Formula & Symmetry & Case & Functional & Electronic density of states near the Fermi level (within about 0.4 eV) [states/eV per atom] \\
\hline
In$_3$Te$_4$ & Fd$\bar{3}$m & - & PBE & 0.328 \\
GeSiCSn & P3m1 & neutral Sn vacancy defect, 36-site supercell & PBE & 0.203 \\
TiFe & Pm$\bar{3}$m & neutral Ti vacancy defect, 32-site supercell & PBE & 0.517 \\
Al3In & I4/mmm & neutral C interstitial, 36-atom cell & PBE & 0.431 \\